YCl3 (C2/m): calculated and measured properties

Formation energy: calculated: PBEsol -2.36 eV/atom; r2SCAN+rVV10 -2.677 eV/atom; r2SCANh -2.653 eV/atom; HSE06 -2.507 eV/atom; PBE0 -2.514 eV/atom; LDA -2.493 eV/atom; r2SCAN -2.627 eV/atom; MS2 -2.458 eV/atom; PBE -2.358 eV/atom; PBE+D3 -2.436 eV/atom; RPBE -2.314 eV/atom; revTPSS -2.368 eV/atom; HSEsol -2.521 eV/atom; PET-OMAD-S+D3(BJ) (machine-learned potential) -2.404 eV/atom | measured: -1000 kJ/mol, or -2.5911 eV/atom (formation enthalpy, single crystal, 298 K); -1000 kJ/mol, or -2.591 eV/atom (formation enthalpy, monoclinic, 298 K); -975 kJ/mol, or -2.526 eV/atom (formation enthalpy)